Computed values

DFT-PBE gives Cd$_{3}$Mg$_{3}$S$_{5}$Se (P3m1, #156) (remark: without LO-TO splitting) a highest zone-center phonon frequency of 367 cm⁻¹.
DFT-PBE predicts that AuH$_{2}$NaO$_{2}$ (Pm, #6) (remark: doubtful: it includes the strain energy of another functional's geometry) has a formation energy of -0.6 eV per atom.
DFT-PBE predicts that Cd$_{2}$SeTe$_{2}$Zn (P3m1, #156) (remark: doubtful: it includes the strain energy of another functional's geometry) has a formation energy of -0.5 eV per atom.
DFT-PBE predicts that BaS$_{6}$SrV$_{2}$ (P$\bar{6}$m2, #187) has a formation energy of -1.3 eV per atom.
DFT-PBEsol gives CsAg2In2As3 (P-4m2) (+1.5% biaxial strain in the (001) plane) a lattice constant a of 4.480 Å, a lattice constant c of 10.54 Å, a density of 6.305 g/cm³, a mean distance to the nearest neighbour of 2.796 Å, a shortest distance from In to its first shell of neighbours of 2.743 Å and a longest distance from In to its first shell of neighbours of 3.182 Å.
PET-MAD-S 1.6 (machine-learned potential) gives GeS$_{4}$SbY (I$\bar{4}$m2, #119) a volume of 23 Å³ per atom.
HSE06@PBE gives AsBrMg$_{2}$ (R3m, #160) (P = 8 GPa) a theoretical band gap of 1.1 eV.
PBE+D3(BJ) gives Cd2AsBr (P3m1) (remark: without LO-TO splitting) a highest zone-center phonon frequency of 195 cm⁻¹.
DFT-PBE gives Al$_{2}$CaHfO$_{6}$ (P4/mmm, #123) (remark: without LO-TO splitting) a highest zone-center phonon frequency of 807 cm⁻¹.
PET-OMat-S (machine-learned potential) predicts that rock-salt HgTe (R$\bar{3}$m starting geometry) has a shear modulus (Hill average) of 18.79 GPa, a Young's modulus (Hill average) of 50.22 GPa, an energy relative to the P3221 structure of 117.8 meV/atom, a Poisson's ratio (Hill average) of 0.337, a longitudinal speed of sound in a polycrystal of 2.854 km/s and a transverse speed of sound in a polycrystal of 1.416 km/s. When HgTe (F-43m) is measured, the shear modulus is 14.6 GPa (290 K, Hill average from single-crystal stiffnesses), the Young's modulus is 39.4 GPa (290 K, Hill average from single-crystal stiffnesses), the Poisson's ratio is 0.35 (290 K, Hill average from single-crystal stiffnesses) and the longitudinal speed of sound is 2.76 km/s (298 K).
DFT (LDA) gives half-Heusler PtSnTh (remark: doubtful) a mean electron effective mass of 0.08 electron masses.
DFT-PBE predicts that O$_{8}$Si$_{3}$Sn (Immm, #71) has a mean electron effective mass of 0.33 electron masses.
WC predicts that Mg$_{3}$O$_{2}$S (P$\bar{3}$m1, #164) has a theoretical band gap of 0.4 eV.
DFT-r2SCAN gives MoN$_{2}$Zr (R$\bar{3}$m, #166) a density of states within about 0.2 eV of the Fermi level of 0.514 states/eV per atom and a mean Fermi velocity of 4.823 10⁵ m/s.
revPBE gives Cd$_{4}$S$_{2}$SeTe (Cm, #8) a lowest optical phonon at the zone centre (negative if imaginary) of 26.60 cm⁻¹.
DFT-PBEsol predicts that Al$_{2}$PSb (R3m, #160) ((10$\bar{1}$0) biaxial strain, ε = -1.5%) has a lowest optical phonon at the zone centre (negative if imaginary) of 63.01 cm⁻¹.